First-principles data

At the HISS level, interstitial Cl near the interface of amorphous HfO2 on amorphous In3GaZn2O8 (0.3 Å into the amorphous In3GaZn2O8 from interface 2, bonded to 1 O + 1 Zn at charge +1, bonded to 2 Hf + 1 Zn at charge -1) (remark: one site in one model; a metastable level in HSE06; the glass itself may hold the carrier; includes a wider rearrangement of the stack; not converged with the cell's size; the same calculation in HSE06 missed its lab check) shows a (+1/0) charge transition level above the a-In3GaZn2O8 VBM of 2.75 eV.